Simulation summary

crystal; system; theory; remark; core-level O 1s binding energy (from the Fermi level, calibrated to one measured line) [eV]
bare NiAl (110) substrate; O atom (bonded to C, and to Al of the surface) of intact adsorbed EtCOOH, coverage = 1.08/nm2; r²SCAN ΔSCF on r²SCAN+rVV10 geometries; its lab check passed, but had no case like this; 532.79